Simulation summary

We ran r2SCAN on r2SCAN+rVV10 geometries on an O atom (bonded to 3 Ta of the surface; one of 3 alike) of reacted O3 (split into 3 × O (on Ta)) on bare Ta(110) (coverage 0.81 per nm²) (remark: other products may be lower) and found that its ground-state q_Bader(O) is -1.22 e, its Bader charge on O in the core-hole state, including the charge of the hole is -0.80 e, its screening electrons gained by the adsorbate with the core hole (Bader count, which overstates charge transfer) is 0.58 and its range of initial-state O 1s core-level shifts among like atoms (max − min) is 0.06 eV.
We ran r2SCAN on r2SCAN+rVV10 geometries on a surface O atom (bonded to 2 Zr, and to Hf of the adsorbate; 0.1 Å above the adsorbate-free surface's top heavy atom) beside the adsorbed product of the step Hf(NMe2)3* → Hf(NMe2)2* + NMe2* (earlier: Hf(NMe2)4 dissociates at its bond to NMe2) on clean monoclinic ZrO₂(-111) slab (adsorbed at an areal density of 0.75/nm²) (remark: the product may have lower forms) and found that its ground-state q_Bader(O) is -1.27 e and its Bader charge on O in the core-hole state, including the charge of the hole is -0.79 e.